Calculated properties

r2SCAN+rVV10 run on ClCuF2 (P-1, no. 2) finished: hole effective mass mh* at 5° from [100] = 1.1 m₀, hole mass 5° off the (010) normal = 2.0 m₀